Computed values

Formula	Symmetry	Method	Result
TbWB4	Pbam	r2SCAN	root-mean-square displacement of Tb along one axis at 298 K 0.051 Å; root-mean-square displacement of W along one axis at 298 K 0.041 Å; root-mean-square displacement of B along one axis at 298 K 0.060 Å
potassium plutonium oxide (K2Pu2O7)	C2/c	r2SCAN	root-mean-square displacement of K along one axis at 298 K 0.140 Å; root-mean-square displacement of Pu along one axis at 298 K 0.073 Å; root-mean-square displacement of O along one axis at 298 K 0.118 Å
pyrochlore lutetium pyrogermanate	Fd-3m	r2SCAN	root-mean-square displacement of Lu along one axis at 298 K 0.072 Å; root-mean-square displacement of Ge along one axis at 298 K 0.050 Å; root-mean-square displacement of O along one axis at 298 K 0.065 Å
NiTi2O2(PO4)2	P21/c	r2SCAN+U	root-mean-square displacement of Ni along one axis at 298 K 0.070 Å; root-mean-square displacement of Ti along one axis at 298 K 0.063 Å; root-mean-square displacement of P along one axis at 298 K 0.061 Å; root-mean-square displacement of O along one axis at 298 K 0.086 Å
fluorite-type thulium dihydride	-	r2SCAN	root-mean-square displacement of Tm along one axis at 298 K 0.070 Å; root-mean-square displacement of H along one axis at 298 K 0.134 Å
D022 tantalum trialuminide	I4/mmm	r2SCAN	root-mean-square displacement of Ta along one axis at 298 K 0.050 Å; root-mean-square displacement of Al along one axis at 298 K 0.071 Å
Ca2NiTe4O10Cl2	P-1	r2SCAN+U	root-mean-square displacement of Ca along one axis at 298 K 0.101 Å; root-mean-square displacement of Ni along one axis at 298 K 0.097 Å; root-mean-square displacement of Te along one axis at 298 K 0.092 Å; root-mean-square displacement of Cl along one axis at 298 K 0.153 Å; root-mean-square displacement of O along one axis at 298 K 0.111 Å
barium zinc antimonide (Ba2ZnSb2)	Cmc2_1	r2SCAN+rVV10	root-mean-square displacement of Ba along one axis at 298 K 0.120 Å; root-mean-square displacement of Zn along one axis at 298 K 0.138 Å; root-mean-square displacement of Sb along one axis at 298 K 0.109 Å
silver copper vanadium oxide (AgCuVO4)	Pnma	r2SCAN	root-mean-square displacement of Ag along one axis at 298 K 0.115 Å; root-mean-square displacement of Cu along one axis at 298 K 0.102 Å; root-mean-square displacement of V along one axis at 298 K 0.081 Å; root-mean-square displacement of O along one axis at 298 K 0.109 Å
CaZn(TeO3)2	C2/c	r2SCAN+rVV10	root-mean-square displacement of Ca along one axis at 298 K 0.120 Å; root-mean-square displacement of Zn along one axis at 298 K 0.127 Å; root-mean-square displacement of Te along one axis at 298 K 0.110 Å; root-mean-square displacement of O along one axis at 298 K 0.143 Å
V2SiO4	Pnma	r2SCAN+U	root-mean-square displacement of V along one axis at 298 K 0.065 Å; root-mean-square displacement of Si along one axis at 298 K 0.061 Å; root-mean-square displacement of O along one axis at 298 K 0.073 Å
Cu3O2F2	P21/c	r2SCAN	root-mean-square displacement of Cu along one axis at 298 K 0.089 Å; root-mean-square displacement of O along one axis at 298 K 0.087 Å; root-mean-square displacement of F along one axis at 298 K 0.114 Å
Cd3TeSe2	Fdd2	r2SCAN+rVV10	root-mean-square displacement of Cd along one axis at 298 K 0.154 Å; root-mean-square displacement of Te along one axis at 298 K 0.136 Å; root-mean-square displacement of Se along one axis at 298 K 0.133 Å
HfH2Te	R3m	r2SCAN	root-mean-square displacement of Hf along one axis at 298 K 0.068 Å; root-mean-square displacement of H along one axis at 298 K 0.150 Å; root-mean-square displacement of Te along one axis at 298 K 0.068 Å
YbHg3 intermetallic	P6_3/mmc	r2SCAN	root-mean-square displacement of Yb along one axis at 298 K 0.133 Å; root-mean-square displacement of Hg along one axis at 298 K 0.140 Å
MnPt2	I41/amd	r2SCAN	root-mean-square displacement of Mn along one axis at 298 K 0.072 Å; root-mean-square displacement of Pt along one axis at 298 K 0.064 Å